DFT results

crystal; case; functional; smallest H-Ti-MeCp angle [degrees]; largest H-Ti-MeCp angle [degrees]
gaseous Ti(MeCp)H3⁻; doublet, anion of: trihydrido(methylcyclopentadienyl)titanium; ωB97X-D3(BJ); 108; 131